## underdense amorphous InGaZnO4 of density 5.24 g/cm³, Ga atom (bonded to 4 O at 1.82 to 1.85 Å), undefected host, quenched structure no. 1
r²SCAN results
remark: such values missed their lab check; a learned potential made the glass
⁷¹Ga NMR quadrupolar coupling parameter C_Q: 12.2 MHz
η (EFG): 0.57

## amorphous In-Ga-Zn-O (In:Ga:Zn = 4:1:1), Ga atom (bonded to 4 O at 1.83 to 1.98 Å), undefected host, quenched structure no. 4
r²SCAN results
remark: such values missed their lab check; a learned potential made the glass
⁷¹Ga NMR quadrupolar coupling parameter C_Q: -24.8 MHz
η (EFG): 0.74

## amorphous In-Ga-Zn-O (In:Ga:Zn = 1:2:1), Ga atom (bonded to 4 O at 1.83 to 1.89 Å) (the lower in coupling of 2 such), undefected host, quenched structure no. 2
r2SCAN with semicore states results
remark: such values missed their lab check; a learned potential made the glass
⁷¹Ga NMR quadrupolar coupling parameter C_Q: -19.3 MHz

## amorphous In-Ga-Zn oxide (In:Ga:Zn = 2:1:1), Ga atom (bonded to 4 O; 3.40 Å from the defect) at an O vacancy holding one H (charge +1; as H on metal; the missing O was bonded to 2 In and 2 Zn; nearest metals Zn at 1.8 Å, Zn at 2.0 Å, In at 2.3 Å, In at 2.6 Å and Ga at 3.4 Å)
HSE06 on r2SCAN geometries results
remark: such values missed their lab check; a learned potential made the glass
⁷¹Ga NMR quadrupolar coupling parameter C_Q: -16.8 MHz

## amorphous In-Ga oxide (In:Ga = 1:1), Ga atom (bonded to 4 O; 2.81 Å from the defect) at an O vacancy (charge +2; the missing O was bonded to 1 In and 2 Ga; nearest metals Ga at 2.3 Å, Ga at 2.3 Å, Ga at 2.6 Å, Ga at 2.8 Å and In at 3.1 Å)
HSE06 on r2SCAN geometries results
remark: such values missed their lab check; a learned potential made the glass; the sign means little, as η is near 1
⁷¹Ga NMR quadrupolar coupling parameter C_Q: -10.9 MHz

## amorphous In-Ga-Zn-O (In:Ga:Zn = 3:1:2), Ga atom (bonded to 4 O; 3.21 Å from the defect) at an O vacancy holding one H (charge +1; as H on metal; the missing O was bonded to 1 In, 1 Ga and 2 Zn; nearest metals Zn at 2.0 Å, Zn at 2.0 Å, In at 2.5 Å, Ga at 2.9 Å and Ga at 3.2 Å)
HSE06 on r2SCAN geometries results
remark: such values missed their lab check; a learned potential made the glass
⁷¹Ga NMR quadrupolar coupling parameter C_Q: 11.5 MHz

## amorphous ternary oxide containing indium and gallium in a mole ratio of 1 to 2, Ga atom (bonded to 4 O; 3.26 Å from the defect) at interstitial H (charge -1; as H on metal; nearest metals In at 1.9 Å, In at 1.9 Å, Ga at 2.7 Å, Ga at 2.8 Å and Ga at 3.3 Å)
r²SCAN results
remark: such values missed their lab check; a learned potential made the glass; usually not the lowest form at this charge
⁷¹Ga NMR quadrupolar coupling parameter C_Q: -14.6 MHz
η (EFG): 0.67

## amorphous Ga2O3, Ga atom (bonded to 4 O at 1.82 to 1.91 Å) (the higher in coupling of 2 such), undefected host, quenched structure no. 2
LAK on r2SCAN geometries results
remark: such values missed their lab check; a learned potential made the glass
⁷¹Ga NMR quadrupolar coupling parameter C_Q: 22.1 MHz

## amorphous In-Ga-Zn-O (In:Ga:Zn = 1:3:2), Ga atom (bonded to 5 O; 3.55 Å from the defect) at an O vacancy (charge +2; the missing O was bonded to 2 In and 1 Zn; nearest metals In at 2.2 Å, In at 2.5 Å, Zn at 2.7 Å, Ga at 3.4 Å and Ga at 3.5 Å)
r²SCAN results
remark: such values missed their lab check; a learned potential made the glass; includes a lasting rearrangement of the glass; the sign means little, as η is near 1
⁷¹Ga NMR quadrupolar coupling parameter C_Q: -18.2 MHz
η (EFG): 0.98

## amorphous In-Ga-Zn oxide (In:Ga:Zn = 5:1:3), Ga atom (bonded to 4 O at 1.81 to 1.92 Å), defect-free, quenched sample 3
r²SCAN results
remark: such values missed their lab check; a learned potential made the glass
⁷¹Ga NMR quadrupolar coupling parameter C_Q: 17.3 MHz
η (EFG): 0.40

## amorphous In-Ga-Zn-O (In:Ga:Zn = 1:1:4), Ga atom (bonded to 4 O; 3.92 Å from the defect) at an O vacancy (charge 0; the missing O was bonded to 1 In, 1 Ga and 1 Zn; nearest metals Ga at 1.4 Å, In at 1.8 Å, Zn at 2.5 Å, In at 3.5 Å and In at 3.5 Å)
LAK on r2SCAN geometries results
remark: such values missed their lab check; a learned potential made the glass; the sign means little, as η is near 1
⁷¹Ga NMR quadrupolar coupling parameter C_Q: 12.0 MHz

## amorphous ternary oxide containing gallium and zinc in a mole ratio of 5 to 1, Ga atom (bonded to 4 O; 3.85 Å from the defect) (the lower in coupling of 2 such) at interstitial H (charge +1; as a hydroxyl; nearest metals Ga at 2.5 Å, Ga at 2.5 Å, Zn at 2.6 Å, Zn at 2.9 Å and Ga at 3.1 Å)
LAK on r2SCAN geometries results
remark: such values missed their lab check; a learned potential made the glass
⁷¹Ga NMR quadrupolar coupling parameter C_Q: -25.4 MHz